rhombohedral TiAlH6 in R-3, No. 148 by r2SCAN meta-GGA (remark: doubtful: it relaxed to a cell whose proportions differ from the given one's by over 8%; without LO-TO splitting) => highest phonon wavenumber at q = 0 (without LO–TO splitting) 1917 cm^-1
Bi2Sb4O8Te in P-1 by r2SCAN meta-GGA (remark: without LO-TO splitting) => highest phonon wavenumber at q = 0 (without LO–TO splitting) 694 cm^-1
SrLiSb in P-6m2, on the lattice of SrLiBi by HSE06 hybrid DFT => theoretical min. direct gap 1.468 eV
rhombohedral Hg7Se6Te in R3m, No. 160, under 0.5 GPa pressure by r2SCAN meta-GGA => volume change -1.006 %
trigonal Ga3AlN3P in P3m1, No. 156 by DFT (PBEsol) => bulk modulus K 142 GPa
tetragonal Zr2CuAl in I4/mmm, No. 139 by rev-vdW-DF2 => density of states N(E) averaged over approximately EF ± 0.2 eV 0.705 states/eV per atom, average Fermi velocity 3.525 10⁵ m/s
orthorhombic Sr2CdAs2 in Cmc2_1, No. 36 by r2SCAN meta-GGA => E_f -1.16 eV/atom
AlGe2Sb in I-42d, +1.6% biaxial strain in the (001) plane by r2SCAN meta-GGA => atomic volume 26.9 A^3/atom
orthorhombic V3Cu in Cmmm, No. 65, under 5 GPa pressure by DFT (PBEsol) (remark: without LO-TO splitting) => highest phonon wavenumber at q = 0 (without LO–TO splitting) 299 cm^-1
hexagonal RuNiP in P-62m, No. 189 by OFR2 => density of states N(E) averaged over approximately EF ± 0.2 eV 0.757 states/eV per atom
InGaAl2Sb4 in P-42m by OFR2 => directionally averaged hole effective mass (harmonic mean) 0.128 m_0
cubic YPtSb in F-43m, No. 216, uniaxial strain ∥ [111]: -0.75% by PET-OMAD-S (machine-learned potential) => elastic strain energy 0.554 meV atom⁻¹, applied uniaxial stress (σ > 0 for tension) -1.041 GPa
monoclinic Ca2Ge2Te3Se in Pm, No. 6 by DD-r2SCANH => theoretical band gap 2.11 eV
orthorhombic ScAlSn in Cmcm, No. 63 by HSE06 hybrid DFT => density of states N(E) averaged over approximately EF ± 0.2 eV 0.311 states/eV per atom, shear modulus (VRH average) 33.13 GPa, Young's modulus E in the Hill approximation 86.75 GPa, isotropic Poisson ratio (VRH) 0.309, longitudinal acoustic velocity (polycrystalline average) 4.912 km s⁻¹, speed of sound (shear waves, polycrystal) 2.580 km s⁻¹
orthorhombic Cu5Ga in Cmmm, No. 65, ε_biax = -1% in the (001) plane by PET-OMat-S (machine-learned potential) (remark: without LO-TO splitting) => highest phonon wavenumber at q = 0 (without LO–TO splitting) 223 cm^-1
IrPt3Si8 in Pm-3m by DFT-LDA => atomic volume 15.4 A^3/atom